{"compound": "Nb4O5", "space_group": "P42/nmc", "system": "Mg substituting for Nb, 1 in 16", "method": "PBEsol", "energy of substitution [eV]": 0.36}
{"compound": "BaRhPdSb₂(100) slab", "space_group": "P4/nmm", "system": "d_slab = 4.7 Å", "method": "HISS", "WF [eV]": 3.50}
{"compound": "SrPb2O2Cl2", "space_group": "C2/m", "system": "sheet, 2 layers", "method": "HSE06", "VBM depth below vacuum [eV]": 6.66}
{"compound": "Na₂UO₃(010) slab", "space_group": "C2/m", "system": "d_slab = 15.3 Å", "method": "vdW-DF2", "net spin moment [Bohr magnetons per atom]": 0.32}